First-principles data

## decomposition of surface-bound Ir(CH2CHCH2)(CO)3 to surface-bound Ir(CH2CCH2)(CO)3 and H on Ir(211) with 2.2 coadsorbed CH2CHCH2 per nm², 1.82 nm² cell
RPBE//rev-vdW-DF2 results
remark: it may split as it lands
E_TS − E_IS, with the adsorbed reactant as initial state: 0.85 eV

## 2-atom Rh cluster on H-passivated Si(111) with one H per surface Si atom, lowest form found, including any reaction with the surface
HSE06+D3(BJ)//r2SCAN+rVV10 results
remark: the same calculation in r2SCAN+rVV10 missed its lab check; an atom lies within the surface; the lowest form lies wholly beneath the top layer; it reacts with the surface, and a lower structure may well be missing
per-atom dissociation energy of the supported cluster into isolated adatoms: 0.34 eV
E_b = (E_slab + n E_atom − E_cluster/slab)/n: 4.57 eV

## the aqueous cleavage of the Si-O bond of SiF3-OSiH3 (a cluster model of SiO2) by OH⁻, 4 further explicit waters, etchant at 1 mol/L, associative path
r2SCAN-D4/SMD//B3LYP-D4 results
remark: this method missed its lab check
effective activation Gibbs energy at 25 °C (maximum rise above the lowest preceding minimum, reactants included): 55.8 kJ/mol
log10 of the Eyring rate constant per bond (s⁻¹) at 25 °C and 1 M etchant: 3.0

## a-In-Zn-O (cation ratio In:Zn = 5:1), O atom (bonded to 2 In and 2 Zn; to 1 In and 2 Zn without the defect; 2.77 Å from the defect) at interstitial H (charge -1; as H on metal; nearest metals In at 1.9 Å, In at 2.0 Å, Zn at 2.7 Å, In at 2.9 Å and In at 3.5 Å)
HSE06 on r2SCAN geometries results
remark: such values missed their lab check; a learned potential made the glass; usually not the lowest form at this charge; includes a lasting rearrangement of the glass
¹⁷O QCC (C_Q): -1.60 MHz

## excess hydrogen atom in a-Ru72B28, in one cell, at the most stable site, with nearby atoms Ru 1.80, Ru 1.91, Ru 1.98, Ru 2.07 Å away, without zero-point energy
DFT (r2SCAN) results
remark: this method missed its lab check on diffusion barriers; a learned potential made the glass
solution energy E_sol at the lowest-energy site (per atom, referenced to H2 gas): -0.09 eV

## β-silicon nitride, Si-Ti pair (SiN–TiSi), in its lowest form at each charge
DD-r2SCAN results
remark: not checked against measurements
V_rel (q = +1, E_F = VBM): 17.8 Å^3
defect relaxation volume in charge state +1 at E_F = E_CBM: 20.1 Å^3
biaxial strain coefficient of the formation energy ((001) plane, tensile strain positive) in charge state +1, Fermi energy at the valence-band maximum: -638 meV/%
strain sensitivity of the defect formation energy under [100] uniaxial tensile stress, signed minimum over orientations (q = +1, Fermi level at VBM): -326 meV/%
upper limit over orientations of the formation energy vs. tensile strain slope, uniaxial stress along [100], charge +1, Fermi energy at the valence band edge: -84 meV/%

## bixbyite In2O3 in Ia-3, Br on O's site, charge +2, spin 1/2, about C1 symmetry, nucleus: In with 5 O at 2.06 to 2.22 Å and 1 Br at 2.97 Å, 5.12 Å from the atom with the most spin
r2SCAN on HSE06 geometries results
¹¹⁵In nuclear quadrupole coupling constant: 146 MHz
∫(ρ↑ − ρ↓) dV over the atom's Voronoi cell: 0.005 electrons

## hydroxylated β-Ga2O3(010), with 5.8 terminal OH and 5.8 bridging OH per nm², C atom (in C2H6GaO; bonded to 3 H and Ga) of the adsorbed product of the step O-GaMe2* + N2O → O-GaMe(OMe)* + N2 (earlier: GaMe3 binds at O-H and loses Me as CH4), coverage 0.73 per nm²
r2SCAN ΔSCF on r2SCAN+rVV10 geometries results
remark: its lab check passed, but had no case like this; the product may have lower forms
C 1s core-level binding energy (CLBE, from the surface's pre-adsorption vacuum level, aligned to one measured peak): 289.68 eV

## 4H-SiC in P63mc, Mg on Si's site next to a vacancy of C, 4H polytype, charge -2, on the C site with 4 Si at 1.88 to 1.90 Å and the Si site with 4 C at 1.88 to 1.89 Å, atom: Si with 3 C at 1.90 to 1.93 Å, 1.9 Å from the defect
HSE06 ΔSCF on r2SCAN geometries results
remark: such values missed their lab check; the frozen core may make Si's shifts 10 to 20% too large
Si 2p core-level shift relative to the same site in the perfect crystal: -2.05 eV
Si 2p core-level shift with respect to the site-averaged pristine bulk value: -2.03 eV

## CH3CHI adsorbed on the Ru(0001) surface at an ethylbenzene precoverage of 1.3 nm⁻², 1.59 nm² cell, PhEt: ethylbenzene
r2SCAN+rVV10//rev-vdW-DF2 results
remark: the same calculation in rev-vdW-DF2 missed its lab check on clean surfaces; an adsorbed state may be short-lived; the clean surface's cell may differ in width
adsorption energy penalty vs. the clean surface (positive = weaker binding): 0.12 eV

## HfZrO4 in Pc, Si on Hf's site next to W on Hf's site, polar orthorhombic phase, Hf and Zr in alternate (001) planes, charge 0, spin 1, about C1 symmetry, nucleus: Hf with 7 O at 2.03 to 2.30 Å, 3.74 Å from the atom with the most spin
r2SCAN on HSE06 geometries results
∫(ρ↑ − ρ↓) dV over the atom's Voronoi cell: 0.014 electrons

## rutile tin dioxide in P42/mnm, Tc at the Sn position (TcSn), in its lowest form at each charge
hybrid DFT (HSE06) results
remark: the supercell may bias an open shell's anisotropy; not checked against measurements
P_min (q = +1, E_F at VBM), lowest principal value of the elastic dipole tensor P_ij (P > 0 for expansion): -9.0 eV
middle principal elastic dipole moment at charge +1, Fermi level at VBM (sign convention: positive expands the crystal): -7.1 eV
highest elastic dipole principal value for the defect with charge +1, Fermi level at the top of the valence band (expansion positive): -3.4 eV